Ca on Ga's site next to Cd on Ga's site in wurtzite GaN (space group P63mc) (charge +1, spin 3/2, about C1 symmetry, nucleus: N with 2 Ga at 1.91 Å, 1 Cd at 2.16 Å and 1 Ca at 2.25 Å, 3.83 Å from the atom with the most spin) was studied in PBEsol on HSE06 geometries (remark: a state with opposed spins is lower; the ground state is unsure), where its ¹⁴N Fermi contact hyperfine constant equals 4.46 MHz, its ¹⁴N anisotropic hyperfine constant b (A∥ = a + 2b) equals 5.90 MHz, its ¹⁴N nuclear quadrupole coupling constant equals 1.90 MHz and its Voronoi spin population of the atom equals 0.503 electrons.
Within DD-PBE0 on HSE06 geometries, the complex formed by C on the N site and Ga on the Al site in Al1 N1 (charge +1, spin 1, about C1 symmetry, nucleus: N with 4 Al at 1.86 to 1.91 Å, 3.07 Å from the atom with the most spin) is found to have a ¹⁴N Fermi contact hyperfine constant of 2.37 MHz, a ¹⁴N anisotropic hyperfine constant b (A∥ = a + 2b) of 1.88 MHz, a ¹⁴N nuclear quadrupole coupling constant of 0.44 MHz and a Voronoi spin population of the atom of 0.065 electrons.